DFT results

crystal & symmetry & system & theory & remark & result \\
\hline
Si(111) with adsorbed H covering the rest of the surface & - & gain peak (mostly the Si-H stretch of SiH bonded to two Cl and Si) in the infrared difference spectrum (after less before, reacting groups only, field normal to the surface, 20 cm-1 line width) of the step SiHCl3(g) → SiHCl2* + Cl* (at two neighbouring top atoms (bare Si and bare Si)), 1.2 nm² supercell & r2SCAN+rVV10 & not checked against measurements; the product may have lower forms & increase in I$_{IR}$ per cell, reported as one line of the same peak amplitude 1.2 km/mol \\
bilayer model 2 of a-SiO$_2$ on top of a-InGaZnO$_4$ & - & Si atom (bonded to 4 O at 1.62 to 1.65 Å; 2.8 Å from the defect's centre; 1.1 Å into the amorphous SiO2 from the interface) at an O vacancy with added H (charge +1; 1.0 Å into the amorphous InGaZnO4 from the interface) in a stack & r2SCAN ΔSCF on HSE06 geometries & atoms' shifts narrowly missed their lab check; one small model of the interface; includes a wider rearrangement of the stack; the frozen core made Si's shifts 12% too large in test molecules & Si 2p chemical shift from the average binding energy in the bulk-like region of the amorphous SiO$_2$ in the absence of the defect 0.58 eV \\
a-SiO$_2$ (normal density, bond-switching model) & - & reaction Si-O + H2 → Si-H + H-O of one molecule with one Si-O bond, for one 1.62 Å Si–O bond chosen for its low-energy transition state, attacked Si coordinated by 4 O, leaving O by 2 Si, Si–O–Si angle 122° & transition-state theory on r2SCAN+rVV10 & not checked against measurements; the glass is a bond-switching model; the attacked bond doesn't fully break; no tunnelling or back reaction & log10 prefactor (s⁻¹, incl. ZPE term, 25 °C) 11.3; log10 rate coefficient (s⁻¹, molecule already at the bond, 400 °C) -3.6; log10 of the number of reactions per bond per second at 400 °C when equilibrated with the gas at 1 bar -7.7; log10 prefactor (s⁻¹, incl. ZPE term, 400 °C) 11.2; log10 rate coefficient (s⁻¹, molecule already at the bond, 900 °C) 2.5; log10 of the number of reactions per bond per second at 900 °C when equilibrated with the gas at 1 bar -1.6 \\
HfO$_2$ & Pca2$_1$ & In at the Hf position, charge state +1, total spin 1, approximate point group C1 & PBEsol on HSE06 geometries & a lower, rearranged state exists; the electron may be partly the host's own & N↑ − N↓ summed over all Hf atoms -0.06 electrons; N↑ − N↓ summed over all In atoms 0.00 electrons; N↑ − N↓ summed over all O atoms 2.06 electrons \\
pristine (0001) facet of α-phase Al$_2$O$_3$ & - & surface Al atom (bonded to 3 O and H; 0.3 Å above the adsorbate-free surface's top heavy atom) beside intact adsorbed BH3, adsorption density 0.73 nm⁻² & r2SCAN ΔSCF on r2SCAN+rVV10 geometries & its lab check passed, but had no case like this; its calibration, in a metal, may not carry over & BE(Al 2p3/2) relative to E$_{vac}$ of the surface prior to adsorption (single-line experimental calibration) 78.96 eV \\
bare (111)-oriented iridium surface & - & surface Ir atom (bonded to H and 9 Ir, and to Si of the adsorbate; 0.1 Å above the adsorbate-free surface's top heavy atom; one of 2 alike) beside reacted SiH2(NEt2)2 (split into C8H20N2Si (on Ir) and 2 × H (on Ir)), adsorption density 0.63 nm⁻² & r2SCAN on r2SCAN+rVV10 geometries & other products may be lower & ground-state partial charge on Ir from Bader analysis -0.49 e; Bader charge of Ir with the core hole (hole charge included) -0.58 e; spread of the Ir 4f7/2 initial-state shifts across like atoms (highest minus lowest) 0.18 eV \\
Ca impurity at the Σ9 (114)[1$\bar{1}$0] symmetric tilt grain boundary in body-centered cubic Mo & - & 0.84 nm² per solute atom & RPBE & the same calculation in r2SCAN missed its lab check & ΔE$_{seg}$ for the most stable segregation site, bulk Mo substitutional reference (negative = attractive) -2.42 eV \\
(V_S + H) near the interface of monolayer MoS$_2$ with an overlying amorphous HfO$_2$ film & - & d = 1.5 Å from interface 1 into ML MoS$_2$ & r2SCAN+rVV10 & one site in one model; one charge is only metastable; the passivant doesn't stay bonded at the defect; its depth differs with its charge; the same calculation in HSE06 missed its lab check & energy separation from the monolayer MoS$_2$ VBM up to the (-1/-2) transition level 2.29 eV \\
Ru(0001)-p(2×2)-O (θ = 1/4, hcp sites) & - & Zn atom (bonded to 2 C, and to Ru of the surface) of intact adsorbed ZnMe2, adsorption density 0.99 nm⁻² & r2SCAN+rVV10 & at best metastable, as a reacted form is lower & d(Zn–C) 1.95 Å; adsorbate–substrate bond distance d(Zn–Ru) 2.83 Å; vertical distance above the highest heavy atom of the adsorbate-free surface 1.6 Å \\
IrAl & Pm-3m & Bi migration by the vacancy mechanism, on Al's site, paired with a vacancy of Al & RPBE on r2SCAN geometries & not checked against measurements & binding energy of the solute–vacancy pair (positive values mean binding) 0.57 eV \\
beta-SiC & - & Ag at the Si position, 3C polytype, charge 0, spin 3/2, about Td symmetry, nucleus: C with 4 Si at 1.88 to 1.89 Å, 4.78 Å from the atom with the most spin, mean of 12 alike & r2SCAN on HSE06 geometries & in a test radical the isotropic part was over 25% off the all-electron value & carbon-13 contact hyperfine coupling 5.82 MHz; axial component b of the carbon-13 hyperfine tensor (A∥ = a + 2b) 1.50 MHz \\
reaction Ni(iPr-dad)2(g) + 10/3 (CH3)2NNH2(g) → Ni(s) + 32/3 CH3NCH2(g) + 4/3 CH4(g) & - & iPr-dad: 1,4-diisopropyl-1,4-diazabutadiene & optB88-vdW//rev-vdW-DF2 & this method missed its lab check, putting depositions too far uphill & reaction energy without zero-point or thermal corrections 5.85 eV; free energy of reaction, ΔG$_r$, at 200 °C and a partial pressure of 1 bar for each gas -1.65 eV; free energy of reaction, ΔG$_r$, at 300 °C and a partial pressure of 1 bar for each gas -3.00 eV; free energy of reaction, ΔG$_r$, at 400 °C and a partial pressure of 1 bar for each gas -4.36 eV \\